Calculated properties

Crystal & Space group & Case & Functional & Remark & Result \\
\hline
Mg2Hf2Ti & I4/mmm, no. 139 & - & PBEsol & - & average DOS within approximately ±0.2 eV of the Fermi level 0.700 states/eV per atom \\
Ta3NbRu4 & I4/mmm, no. 139 & -0.8% [110] uniaxial strain & revTPSS & - & average DOS within approximately ±0.2 eV of the Fermi level 0.809 states/eV per atom \\
Sc2Ag & I4/mmm, no. 139 & - & PBEsol & - & average DOS within approximately ±0.2 eV of the Fermi level 1.903 states/eV per atom; mean Fermi velocity ⟨vF⟩ 1.952 10⁵ m/s \\
Ir2PtNi & Cmcm, no. 63 & - & MS-PBEl & doubtful: the average over energy may be far from the value at the Fermi level itself, and can even change the other way & average DOS within approximately ±0.2 eV of the Fermi level 1.256 states/eV per atom \\
Pd2Si & P-62m & +0.75% uniaxial strain along [11-20] & LDA & - & average DOS within approximately ±0.2 eV of the Fermi level 0.199 states/eV per atom; strain energy per atom 0.245 meV per atom; uniaxial stress (tension positive) 0.801 GPa \\
Zn2Gd & Fd-3m, no. 227 & ε = +2% along [110], all other strain components zero & PBEsol & - & average DOS within approximately ±0.2 eV of the Fermi level 0.658 states/eV per atom; maximum spin magnetic moment on a single atom 6.821 μB; strain energy per atom 2.826 meV per atom; uniaxial stress (tension positive) 2.495 GPa \\
Fe6IrSi & R-3m, no. 166 & in the Fe6IrGa lattice & r2SCAN+rVV10 & - & average DOS within approximately ±0.2 eV of the Fermi level 0.618 states/eV per atom; electron spin polarization in an energy window around EF -37.96 %; maximum spin magnetic moment on a single atom 2.965 μB \\
La6SnPb2 & Amm2, no. 38 & - & HSE06 & - & average DOS within approximately ±0.2 eV of the Fermi level 0.791 states/eV per atom \\